Calculated properties

A Se atom occupying an O lattice site in monoclinic tungsten trioxide (space group P2_1/c) (on the 4e site with 2 W neighbours at a mean 1.97 Å) was studied in HSE (remark: this charge state isn't settled), where its d_min(Se–W), q = 0 equals 2.27 Å and its Δr(Se) from the lattice site, q = 0 equals 0.83 Å.